First-principles data

formula  space group  system  method  remark  result
Ta$_{4}$N$_{5}$  I4/m, No. 87  Sc$_{\mathrm{i}}$ diffusion  optB86b-vdW on r2SCAN geometries  not checked against measurements; a lower path may be missing  E$_{m}$ along [001] 5.37 eV; upper bound on the barrier to 3D long-range migration, E$_{m}$ 5.58 eV; highest saddle-point energy along the Sc diffusion path relative to bulk Sc 3.50 eV
wurtzite AlN  -  Hf$_{\mathrm{Al}}$-N$_{\mathrm{i}}$, charge 0, atom: Hf with 6 N at 2.03 to 2.86 Å, part of the defect  HSE06 ΔSCF on r2SCAN geometries  such values missed their lab check, which had only other elements; the frozen core may make Hf's shifts 10 to 20% too large  Hf 4f XPS chemical shift vs. Hf on the Al site (q = +1) -1.19 eV
a-In-Ga-O (cation ratio In:Ga = 1:5)  -  O atom (bonded to 1 In and 2 Ga at 1.83 to 2.16 Å), pristine, quenched model 8  LAK on r2SCAN geometries  such values missed their lab check; a learned potential made the glass  NQCC C_Q for ¹⁷O 5.45 MHz
O diffusion along the coincidence interface of Cu(111) with O-terminated α-quartz SiO2(0001)  -  4:1 lattice match, 0° rotation, strains of 2.8% and 2.8% in SiO$_{2}$  RPBE  the same calculation in r2SCAN missed its lab check; an idealized interface  ΔE$_{seg}$ (reference: most stable solute site in bulk Cu, negative = segregation favored) -1.03 eV
Sn–O bond cleavage in Sn(OH)-OSnOH (a cluster model of SnO) by HF in aqueous solution  -  extra explicit waters: 3, etchant: 1 M, path: new group binds to the metal first  PBE0-D3(BJ)/SMD//B3LYP-D4  this method missed its lab check; the change with temperature is unreliable; rough, as its top isn't a saddle; the metal has fewer neighbors than in many solids, so may react far more easily than its film; the metal may hold too few waters; ωB97M-V's barriers on metals are below measured ones; forms with a further bridge, which can be much lower, were left out  log10 of the pseudo-first-order Eyring rate constant per bond in s⁻¹ at 80 °C and 1 mol/L etchant 7.9
splitting of surface-bound (CH₃)₂NNH₂ into surface-bound CH₃N(CH₂)NH₂ and one hydrogen adatom on ruthenium (0001) precovered with methylcyclopentadienyl at an areal density of 1.9 nm⁻²  -  simulation cell of 1.59 nm² in the surface plane  harmonic transition-state theory on RPBE//rev-vdW-DF2  any barrier to entering the layer is left out; may be too fast, as any rise to the separated fragments isn't counted  log10 γ (reaction probability per gas-phase collision with the surface, no blocking by the layer, 300 °C) -13.4
gas-phase dissociation WHEt5⁻ (rearranged) → WEt5⁻ (rearranged) + H  -  -  ωB97M-V//ωB97X-D3(BJ)  not checked against measurements  ΔE$_{diss}$(0 K) 2.38 eV
diamond-cubic Ge  Fd-3m  S on Ge's site next to a vacancy of Ge, at the measured lattice, charge +1, spin 1/2, about Cs symmetry, nucleus: Ge with 4 Ge at 2.44 to 2.48 Å, 2.48 Å from the atom with the most spin, mean of 2 alike  HSE06  probably depends on the cell's size; sensitive to the k-mesh; rough, as it's sensitive to the k-mesh; the isotropic part lacks core polarization  ⁷³Ge principal hyperfine coupling constant of smallest magnitude -3.48 MHz; ⁷³Ge A-tensor principal component (second largest in magnitude) -4.30 MHz; largest-magnitude principal value of the ⁷³Ge hyperfine tensor -11.3 MHz